First-principles data

| Formula | System | Functional | Remark | Electron-impact total ionization cross section (TICS) at 12 eV [Å²] | Electron-impact total ionization cross section (TICS) at 15 eV [Å²] | Electron-impact total ionization cross section (TICS) at 20 eV [Å²] | Electron-impact total ionization cross section (TICS) at 30 eV [Å²] | Electron-impact total ionization cross section (TICS) at 50 eV [Å²] | Electron-impact total ionization cross section (TICS) at 70 eV [Å²] |
|---|---|---|---|---|---|---|---|---|---|
| gaseous AlCl2(OtBu) | name: (tert-butoxo)dichloroaluminium | binary-encounter-Bethe (BEB) theory on Hartree-Fock orbitals with an ωB97M-V threshold | not checked against measurements | 0.284 | 1.76 | 6.32 | 13.0 | 18.7 | 20.0 |